{"formula": "AlTi6Si", "sg": "P-6m2", "xc": "r2SCAN", "net magnetic moment μ [μB/atom]": 0.0}
{"formula": "AgNb4C2", "sg": "Cmcm", "xc": "r2SCAN", "net magnetic moment μ [μB/atom]": 0.0}